{"compound": "ZnInGaO4", "space_group": "R3m", "system": "F on O's site, on the 3a site with 1 Ga + 3 Zn neighbours at a mean 1.98 Å", "method": "DD-RSH-CAM", "distance from the F atom to its nearest neighbour, Zn (charge +1) [Å]": 2.11, "displacement of the F atom from the lattice site (charge +1) [Å]": 0.15}
{"compound": "B4 ZnO", "system": "F substitutional on O (F_O)", "method": "DD-RSH-CAM", "distance from the F atom to its nearest neighbour, Zn (charge +1) [Å]": 2.14, "displacement of the F atom from the lattice site (charge +1) [Å]": 0.01}